DFT results

unmodified tungsten (110), ordered monolayer of the thiol C10H5F17S (R-SH → RS* + ½ H2, R = 1H,1H,2H,2H-perfluorodecyl), surface density 2.36 molecules per nm², 1 in each cell by r2SCAN+rVV10 on rev-vdW-DF2 geometries (remark: this kind of calculation missed its lab check; such changes were mostly too negative) => WF shift vs. uncoated substrate -0.36 eV
asymmetric Σ75 (3 -4 0)/(2 -11 10) coincidence site lattice boundary of 52.2° misorientation in CsCl-type NiAl with Ni substituted for Al, 1.63 antisite defects per nm², lowest-energy structure found by DFT-PBEsol (remark: not checked against measurements; may depend on the cell's size) => segregation energy averaged over the antisite atoms (from a substitutional site in bulk NiAl, negative = favourable) -0.81 eV
amorphous In-Ga-Zn-O (In:Ga:Zn = 5:1:3), O atom (bonded to 3 In and 1 Zn at 2.03 to 2.34 Å), quenched, defect-free, sample ID 4 by r2SCAN with semicore states (remark: such values missed their lab check; a learned potential made the glass; the sign means little, as η is near 1) => oxygen-17 quadrupolar coupling C_Q -1.40 MHz
freestanding Hf0.5Zr0.5O2 membrane with (100) faces and 6 cation layers, derived from the centrosymmetric Pbcn polymorph, (hkl) in the 4.9 × 5.7 × 5.2 Å cell setting, Hf/Zr ordered in alternate planes, in-plane εxx = εyy = -1.5%, no adsorbates by HSE06 on r2SCAN+rVV10 geometries (remark: not checked against measurements) => energy of the bulk counterpart under the same strain above the strain-free bulk P21/c phase 98.9 meV per cation